| formula | space group | system | method | remark | result |
|---|---|---|---|---|---|
| H2O2 adsorbed on a free monolayer of MoS2 | - | coverage 0.72 per nm², intact | r²SCAN+rVV10 | - | shortest hydrogen bond (O-H···S, from the adsorbate's H to the acceptor) 2.57 Å; largest change in O-H bond length on adsorption 0.004 Å; largest change in O-O bond length on adsorption -0.002 Å |
| a-Si3N4 with an areal density of 4.3 per nm² for NH2 and 4.3 per nm² for NH | - | reaction N-H* + HfCp(NMe2)3 → N-Hf(C5H5)(NMe2)2* + HNMe2 (HfCp(NMe2)3 = (cyclopentadienyl)tris(dimethylamido)hafnium) at a full inhibitor layer of acetic acid (bound by AcOH + NH2* → C2H3O2* + NH3; 4.3 per nm²), less one molecule per cell,, 1.16 nm² cell, gas at 10 Pa | transition-state theory on HSE06-D3(BJ)//r²SCAN+rVV10 | not checked against measurements; its edge-sharing tetrahedra may be unusually reactive; one patch of a glass that a learned potential made; the slab has a lower form; with estimated vibrations | log10 of the net rate per site in s⁻¹, ignoring competing reactions (150 °C) -12.6; log10 of the net rate per site in s⁻¹, ignoring competing reactions (250 °C) -11.2; log10 of the net rate per site in s⁻¹, ignoring competing reactions (350 °C) -10.2 |
| 3C-SiC | F-43m, #216 | O atom occupying a C lattice site complexed with a P atom occupying a Si lattice site, in its lowest form at each charge | hybrid DFT (HSE06) | the pair may not be bound; not checked against measurements | transition level above valence band (+2/+1) 1.02 eV; pressure coefficient of the transition level's height above the valence band (+2/+1) 6 meV/GPa; pressure coefficient of the transition level's depth below the conduction band (+2/+1) -8 meV/GPa |
| bare W(110) versus amorphous Si3N4 with 4.3 NH2 and 4.3 NH per nm² | - | initial uptake of MoCl5 after the inhibitor butyl(dimethylamino)dimethylsilane (100 Pa; a layer with a one-molecule gap in each cell wherever it stays), precursor at 10 Pa | transition-state theory on rev-vdW-DF2//r²SCAN+rVV10 (no better than guessing on published processes) | this method missed its lab check on sticking probabilities; first steps on ideal surfaces, not a film's selectivity; one patch of a glass that a learned potential made; the slab has a lower form; this approach missed its lab check on selectivity; uptake on Si3N4 may be too high; uptake on W(110) is rough | log10 of the uptake rate on W(110) over that on Si3N4 (250 °C) 0.0; log10 of the uptake rate on W(110) over that on Si3N4 (400 °C) 0.5 |
| bare RuAl(110) surface | - | B atom (in B2H4; bonded to 3 H and B, and to Ru of the surface) of reacted B2H6 (split into B2H4 (on Ru) and 2 × H (on Ru)), coverage 1.00 per nm² | PBEsol ΔSCF on r²SCAN+rVV10 geometries | not checked against measurements; other products may be lower | core-level B 1s binding-energy shift (relative to B bonded to 4 H and B in gaseous B2H6, after adding the adsorbate-free surface's work function) -3.76 eV |
| monoclinic HfO2 | - | Si atom occupying a Hf lattice site, charge 0, C1 symmetry | DFT (r2SCAN) | - | mean distance from Si to 3 O neighbours (for the defect's Si) 1.669 Å; net spin moment 0 μB |
| Si2Cl6 on the clean Ti-terminated TiN(111) surface | - | coverage 1.08 per nm², intact | r²SCAN+rVV10 | this method missed its lab check; the slab's magnetism is unchecked; the slab's magnetism is probably much exaggerated; at best metastable, as a reacted form is lower in r2SCAN+rVV10 | adsorption energy (negative if bound) -0.89 eV |
| amorphous In-Ga-Zn oxide (In:Ga:Zn = 1:3:2) | - | O atom (neighbours Ga at 1.94 Å (which has 4 O), Ga at 1.94 Å (4 O), Zn at 2.11 Å (4 O), In at 2.24 Å (5 O); 3.72 Å from the defect) at an O vacancy (charge +2; the missing O was bonded to 2 In, 1 Ga and 1 Zn; nearest metals Ga at 2.1 Å, In at 2.3 Å, Zn at 2.5 Å, In at 2.7 Å and Ga at 3.6 Å) | r²SCAN with half a core hole | such values missed their lab check; a learned potential made the glass; includes a lasting rearrangement of the glass | shift of the onset of the O K-edge absorption (relative to the same atom without the defect) 0.74 eV; shift of the centroid of the O K-edge absorption (relative to the same atom without the defect) -0.01 eV |
| gas-phase reaction SiH2Me2 + HF → SiH2MeF + CH4 | - | - | transition-state theory on PBE0-D3(BJ) | not checked against measurements; the barrier from the reactants' complex may be much higher | log10 of the rate per molecule in s⁻¹ under 100 Pa of the co-reactant (200 °C) -11.9; log10 of the rate per molecule in s⁻¹ under 100 Pa of the co-reactant (300 °C) -9.3; log10 of the rate per molecule in s⁻¹ under 100 Pa of the co-reactant (400 °C) -7.5 |
| In3AlAs4 | P-43m | Cu on In's site, an ordered alloy | r²SCAN+rVV10 | the spin is unsure | unpaired electrons (charge 0) 2; unpaired electrons (charge -1) 1; unpaired electrons (charge -2) 0.0; local moment on the Cu atom (charge 0, in its PAW sphere) 0.34 μB; local moment on the Cu atom (charge -1, in its PAW sphere) 0.24 μB |
| loss of CO from gas-phase RuI(CO)⁺ to form RuI⁺ | - | - | ωB97M-V//ωB97X-D3(BJ) | not checked against measurements | dissociation energy at 0 K 1.45 eV |
| Cu2O | Pn-3m, #224 | Pt atom occupying a Cu lattice site | hybrid DFT (HSE06) | - | highest stable charge 1 e; lowest stable charge -1 e |
| amorphous oxide of Ga and Zn in the atomic ratio 2:1 | - | O atom (bonded to 2 Ga and 1 Zn at 1.80 to 2.02 Å), defect-free, quenched sample 1 | DFT (r2SCAN) | such values missed their lab check; a learned potential made the glass | quadrupole coupling C_Q of ¹⁷O 4.92 MHz; field-gradient asymmetry η 0.15 |
| the aqueous equilibrium [TaCl(OH)4(H2O)] ⇌ [TaOCl(OH)3(H2O)]⁻ + H⁺ | - | - | ωB97M-V/SMD//B3LYP-D4 with 12 explicit outer waters plus a DLPNO-CCSD(T) correction found without them | the same calculation in ωB97M-V/SMD missed its lab check; the method's mean absolute error on like measurements is 1.9 log units | pKa at 25 °C 0.5 |
| wurtzite GaN with Sc on 16.7% of the cation sites | - | (0001) film at -2% biaxial strain, one quasi-random Ga40Sc8N48 cell, single domain | DFT (LDA) | the same calculation in r2SCAN+rVV10 missed its lab check | piezoelectric constant d33,f of a clamped film (along its normal) 2.20 pm/V |
| amorphous InGaZnO4 | - | In atom (neighbours O at 2.02, 2.08, 2.08 and 2.18 Å; nearest metal Ga at 3.32 Å; 4.49 Å from the defect) at an O vacancy holding one H (charge 0; as H on metal; the missing O was bonded to 1 In, 1 Ga and 1 Zn; nearest metals Ga at 1.6 Å, In at 1.8 Å, Ga at 2.6 Å, Ga at 3.5 Å and Ga at 3.6 Å) | LAK on r²SCAN geometries | not checked against measurements; a learned potential made the glass; the structure isn't a minimum in HSE06; the isotropic part lacks core polarization; this form is never the stable one in HSE06 | isotropic ¹¹⁵In hyperfine coupling 28.8 MHz; principal ¹¹⁵In hyperfine value (smallest in size) 26.3 MHz; principal ¹¹⁵In hyperfine value (middle in size) 26.8 MHz; principal ¹¹⁵In hyperfine value (largest in size) 33.3 MHz |
| electron attachment to an isolated Sb(NH2)3 molecule with dissociation into neutral Sb(NH2)2 and the NH2⁻ anion | - | - | r²SCAN-D4//ωB97X-D3(BJ) | not checked against measurements | thermochemical threshold energy at 0 K 2.20 eV |
| gaseous SiH2(NHMe2) | - | name: (dimethylamine)dihydridosilicon | ωB97X-D3(BJ) | - | Si-H distance (center to ligand) 1.529 Å; Si-N distance 2.005 Å; H-Si-H angle 94 degrees; H-Si-N angle 89 degrees |
| hydrogenated amorphous carbon (a-C:H, 36 at.% H, C96H54 cell) | - | one H2O molecule | r²SCAN+rVV10 | not checked against measurements; the glass is a bond-switching model; for the intact gas, which may also react with the glass | solution energy at the lowest site (from the free gas, negative if bound, median over 5 cells) -0.55 eV; solution energy at the lowest site with zero-point energy (from the free gas, negative if bound, median over 5 cells) -0.51 eV |
| gas-phase ion-pair formation e⁻ + AlH(iPr) → Al(iPr)⁺ + H⁻ + e⁻ | - | - | B2GP-PLYP-D3(BJ)//ωB97X-D3(BJ) | not checked against measurements | thermochemical threshold energy at 0 K 8.59 eV |
| amorphous oxide of In and Ga in the atomic ratio 3:1 | - | O atom (bonded to 3 In at 2.04 to 2.25 Å), defect-free, quenched sample 4 | LAK on r²SCAN geometries | such values missed their lab check; a learned potential made the glass | quadrupole coupling C_Q of ¹⁷O 5.23 MHz |
| ordered Hf0.5Zr0.5O2 | P-1, #2 | C atom occupying an O lattice site, an ordered alloy, on the 2i site with 1 Hf + 2 Zr + 1 O neighbours at a mean 2.20 Å, with the pure elements as reservoirs | rev-vdW-DF2 with HSE06 band edges | not checked against measurements | formation energy with Fermi level in mid gap 8.49 eV; most stable charge with Fermi level in mid gap 3 e |
| gas-phase reaction WF6 + C6H5OH → W(OC6H5)F5 + HF | - | second reactant: a molecular model of a phenolic hydroxyl; surface modeled: an oxidised carbon mask, or a resist | r²SCAN-D4//ωB97X-D3(BJ) | not checked against measurements | activation enthalpy at 298 K (from separated reactants, singlet path) 59.6 kJ/mol |
| TaAs | I41md | free-standing 0.95 nm diameter [110] nanowire, 20 atoms per repeat, as Ta10As10, 300 K, current along the wire | PBEsol + non-self-consistent spin-orbit coupling on rescaled r²SCAN geometries | not checked against measurements; partly reconstructed from the ideal cut | ballistic conductance 1.55 G₀; ballistic conductance per cross-sectional area 0.170 ×10¹⁵ S/m²; ratio to the bulk's ballistic conductance per area 4.76; ratio to the bulk's conductivity (at the same constant relaxation time) 2.24 |
| the gas-phase ion-pair formation e⁻ + H2SO4 → SO2(OH)⁺ + OH⁻ + e⁻ | - | parent molecule: sulfuric acid | r²SCAN-D4//ωB97X-D3(BJ) | not checked against measurements | thermochemical threshold energy at 0 K 11.61 eV |
| otherwise H-covered Si(001)-2×1 | - | reaction PH2C(CH3)3(g) → PHC(CH3)3* + H* (dissociative adsorption) at the two atoms of one dimer (bare Si and bare Si), 2.36 nm² cell | r²SCAN+rVV10 | - | zero-point correction to the activation barrier (from the adsorbed state) -0.09 eV; zero-point correction to the transition-state energy (relative to the separated reactants) -0.05 eV; zero-point correction to the adsorption energy before reaction 0.05 eV; zero-point correction to the reaction energy (from the separated reactants to the product) 0.01 eV |
| amorphous SiO2 with 4.1 OH per 100 Å² of surface | - | isopropoxodimethylaluminium adsorbed, 1.45 nm² cell | transition-state theory on ωB97M-V//r²SCAN+rVV10 | not checked against measurements; one patch of a glass that a learned potential made; the reference surface relaxed to a lower form; the slab has a lower form | Arrhenius activation energy of molecular desorption (250 °C) 1.69 eV; log10 of the rate constant of molecular desorption in s⁻¹ (150 °C) 0.4; log10 of the rate constant of molecular desorption in s⁻¹ (250 °C) 4.2; log10 of the rate constant of molecular desorption in s⁻¹ (350 °C) 6.9; log10 of the rate constant of molecular desorption in s⁻¹ (450 °C) 8.7 |
| gas-phase reaction C6H5NH2 + Si(OH)3(Si(OH)3) → SiH(OH)3 + Si(OH)3(NHC6H5) | - | second reactant: a molecular model of an oxygen vacancy, which is an Si-Si bond; surface modeled: silica | PBE0-D3(BJ)//ωB97X-D3(BJ) | not checked against measurements | reaction enthalpy at 298 K -83.5 kJ/mol |
| monoclinic Ga2O3 | - | interstitial C atom | hybrid DFT (HSE06) | a lower state may be missing; the host's gap may be too narrow; this method missed its lab check | transition level above valence band (+4/+2) 2.25 eV; transition level below conduction band (+4/+2) 1.97 eV; transition level above valence band (+2/0) 3.41 eV; transition level below conduction band (+2/0) 0.81 eV |
| the gas-phase dissociative electron attachment e⁻ + Si(OH)2(OEt) → Si(OH)2 + OEt⁻ | - | - | PBE0-D3(BJ)//ωB97X-D3(BJ) | not checked against measurements | thermochemical threshold energy at 0 K 1.33 eV |
| elementary step SiH2N(C(CH3)(NCH3))(CH3)* → SiHN(C(CH3)(NCH3))(CH3)* + H* on the (111) surface of copper | - | - | harmonic transition-state theory on rev-vdW-DF2 | this method missed its lab check on barriers | log10 of the forward rate constant in s⁻¹ (200 °C) 8.2; log10 of the forward rate constant in s⁻¹ (300 °C) 9.1; log10 of the forward rate constant in s⁻¹ (400 °C) 9.7; log10 of the backward rate constant in s⁻¹ (300 °C, per site at unit coverages) 11.1 |
| amorphous TiO2 with 4.1 OH per 100 Å² of surface | - | reaction MoCl5 → MoCl4* + Cl* at a full inhibitor layer of bis(dimethylamino)dimethylsilane (bound by SiMe2(NMe2)2 + H* → SiC4H12N* + C2H7N; 2.0 per nm²), less one molecule per cell,, 1.46 nm² cell, gas at 10 Pa | transition-state theory on optB88-vdW//r²SCAN+rVV10 | not checked against measurements; from a constrained structure, not a true saddle; one patch of a glass that a learned potential made; with estimated vibrations | log10 of the rate constant of the reaction from the adsorbed state in s⁻¹ (400 °C) 8.7 |